Computed values

| Formula | Symmetry | Method | Result |
|---|---|---|---|
| MgWB4 | P6/mmm | r2SCAN meta-GGA | average partial charge on magnesium by Bader partitioning 1.67 e; average partial charge on tungsten by Bader partitioning 1.20 e; average partial charge on boron by Bader partitioning -0.72 e |
| CoRb2S2 | Ibam, no. 72 | HSE06 hybrid DFT | calculated Eg (direct) 3.75 eV |
| YRh3Cu2 | P6/mmm | r2SCAN meta-GGA | bare conduction-electron plasma energy Ep 3.79 eV; minimum Drude plasma frequency over polarization directions 3.72 eV; lowest plasmon energy 8.83 eV; plasmonic quality factor −ε1/ε2 at 633 nm 0.53; solar absorptance αs (opaque) 31 %; luminous transmittance of a 10 nm thick film 20 % |
| TiVMoO6 | P42nm | r2SCAN+U | magnitude of the V quadrupole coupling constant 8.78 MHz; highest V NQR frequency 1.86 MHz; Mo-site Vzz 3.74 ×10²¹ V/m²; quadrupole asymmetry parameter for molybdenum 0.24; magnitude of the Mo quadrupole coupling constant 1.99 MHz; highest Mo NQR frequency 0.590 MHz |
| MoPt4 | I4/m, no. 87 | r2SCAN meta-GGA | heat of formation -0.28 eV atom⁻¹ |
| CuIn2Pd5 | Pbam, no. 55 | r2SCAN meta-GGA | average partial charge on palladium by Bader partitioning -0.36 e; average partial charge on copper by Bader partitioning 0.17 e; average partial charge on indium by Bader partitioning 0.82 e |
| InIr4Sn6 | I-42m, no. 121 | r2SCAN meta-GGA | real permittivity ε′ at 633 nm 10; ε2 at 633 nm 12 |
| BiO3Pt | P21/m, no. 11 | r2SCAN meta-GGA | n-type DOS effective mass 2.8 m₀; effective conduction band density of states (300 K) 1.2e+20 cm⁻³; CB1–CB2 separation 0.02 eV; effective mass of holes 1.5 m₀; DOS effective mass m*_DOS (holes) 1.5 m₀; hole effective density of states (Nv) at 300 K 4.4e+19 cm⁻³ |
| Br4F2K2Nb | C2/m, no. 12 | r2SCAN+rVV10 | heat of formation -2.12 eV atom⁻¹ |
| Al4Ba3Zn4 | I-43m, no. 217 | r2SCAN meta-GGA | bare conduction-electron plasma energy Ep 3.71 eV; lowest plasmon energy 10.62 eV; solar absorptance αs (opaque) 40 %; luminous transmittance of a 10 nm thick film 24 %; average interband ε₂ between 800 and 2500 nm 38 |
| CuF6Zn2 | P21/c, no. 14 | r2SCAN meta-GGA | modulus of rigidity 22.1 GPa; Young's modulus 59.4 GPa; Poisson's ratio ν 0.35; crystallographic density Dx 4.69 g/cm3; bulk modulus −V(∂P/∂V) 56.7 GPa; elastic anisotropy (universal index) 1.4 |
| PtRhV | C2/m, no. 12 | r2SCAN meta-GGA | NN V–Rh separation 2.52 Å; NN V–Pt separation 2.66 Å |